DFT results

[PBEsol] NiTa₃S₆ (space group P6₃22, No. 182), neutral Ni(S) defect, 40-atom cell, chemical potentials of the pure elements: formation energy = 3.0 eV
[MACE-MPA-0 (machine-learned potential)] Cu₂WHf₅ (space group Fmmm, No. 69): volume = 19 Å³ per atom
[MACE-MPA-0 (machine-learned potential)] PuIr2Si2 (space group P4/nmm), (100) surface, 8.2 Å film (remark: not the ground state): surface energy = 1.6 J/m²
[PBEsol] Pt₃Co₈ (100) (space group C2/m, No. 12), t_film = 7.8 Å: surface energy = 2.8 J/m²